| compound | space group | theory | magnetic moment per atom [μB per atom] |
|---|---|---|---|
| Al3Se4 | P-3m1 | r2SCAN+rVV10 | 0.00 |
| Zr2BAs | P6_3/mmc | DFT (r2SCAN) | 0.00 |
| In3Ga3TeSe5Cl6 | P1 | hybrid DFT (HSE06) | 0.00 |
| BaCaMgTe3 | R3m | DFT (r2SCAN) | 0.00 |
| AlBS3 | Cmc2_1 | DFT (r2SCAN) | 0.00 |
| LuYAl6 | P4/mmm | DFT (r2SCAN) | 0.00 |
| Sr4Al7Ge16 | P-43n | DFT (r2SCAN) | 0.00 |
| AgAt | F-43m | r2SCAN+rVV10 | 0.00 |
| Ge5Se6 | C2/m | DFT (r2SCAN) | 0.00 |
| Tl2SiTe2Se | P21/c | r2SCAN+rVV10 | 0.00 |
| Sr3IrO6 | P21/c | DFT (r2SCAN) | 0.00 |
| ZrTi3N3 | C2/m | DFT (r2SCAN) | 0.00 |